Simulation summary

[RPBE//rev-vdW-DF2] the reaction Ni(tmeda)Cl2* + Al(N(CH3)2)2* → Ni(tmeda)Cl* + Al(N(CH3)2)2Cl* on Al-terminated Ni2Al3(10-11), tmeda: tetramethylethylenediamine: ΔE‡ from the separately adsorbed reactants = 0.23 eV